First-principles data

With HSE06 hybrid DFT, we obtain for Ag2AlGaTe4 (I-4, no. 82) a computed band gap of 1.59 eV.

With r2SCAN meta-GGA, we obtain for GeNi2Pt (I4/mcm, no. 140) a heat of formation of -0.28 eV/atom.

With GW (G0W0 from r²SCAN), we obtain for Ag2S4O13 (C2) (start: r²SCAN) a computed band gap of 6.40 eV.

With r2SCAN meta-GGA, we obtain for iron(III) fluoride (P6_322, no. 182) a computed smallest direct gap of 2.89 eV.

Calculations on zinc aluminum telluride (Pc, no. 7) with r²SCAN+rVV10 yield a cell volume per atom of 30.5 Å3/atom.

With r2SCAN meta-GGA, we obtain for copper chromium diselenide (R3m, no. 160) a heat of formation of -0.53 eV/atom.

With DFT (PBE), we obtain for A15 RhV3 a density ρ of 7.80 g/cm3, a crystal binding energy relative to isolated atoms of 5.80 eV/atom and a DOS at the Fermi level of 0.62 per eV per atom.

With r²SCAN linear response, Monte Carlo, we obtain for CoMnTe3Zn (Imm2, no. 44) (transition: Néel) a Néel temperature from linear-response theory of 114 K.

With r²SCAN+rVV10, we obtain for FFe2K3Te4 (Imm2, no. 44) a cell volume per atom of 29.9 Å3/atom.

Calculations on thionyl fluoride (P2_1, no. 4) with r²SCAN+D4 yield a computed band gap of 5.54 eV.

Calculations on nickel hydride (F-43m, no. 216) with r2SCAN meta-GGA yield a heat of formation of -0.01 eV/atom. Experimentally, NiH (Fm-3m) has a formation enthalpy of -4.4 kJ/mol.

With r²SCAN+rVV10, we obtain for AlCrLaS4 (I-4, no. 82) a total magnetic moment per atom of 0.00 μB per atom.